DFT results

4H-silicon carbide, silicon vacancies, 4H structure, k site of the Si sublattice, defect charge +2, phonon-carrier scattering excluded, isotropic average; r²SCAN + T-matrix and Boltzmann transport (remark: this method missed its lab check on dopants that give free carriers; the defect's scattering is probably a little low; the change in the bonds probably reaches beyond the atoms calculated; rough, as its electronic state depends on the k-points; a lower structure may have been missed; this charge state may not be the stable one; sensitive to a small gap between the defect's levels); lattice thermal conductivity at 300 K (1e17 defects/cm³) 427 W/(m K); lattice thermal conductivity at 300 K (1e18 defects/cm³) 411 W/(m K); lattice thermal conductivity at 300 K (1e19 defects/cm³) 316 W/(m K); lattice thermal conductivity at 300 K (1e20 defects/cm³) 144 W/(m K)